{"formula": "monoclinic ordered CaI1.25Cl0.75", "sg": "Cm", "xc": "LDA", "remark": "doubtful: it includes the strain energy of another functional's geometry", "excess enthalpy over a mechanical mixture of R-3m CaI2 and R-3m CaCl2 [meV atom⁻¹]": 14.21}